Calculated properties

* amorphous indium gallium oxide (2:1 In:Ga) with one O replaced by F, O site originally coordinated by two Ga at 1.86 and 1.94 Å and one In at 2.26 Å: HISS (remark: a learned potential made the glass; not checked against measurements; one site in one model; includes a lasting rearrangement of the glass) (1+/1-) CTL below the CBM -0.95 eV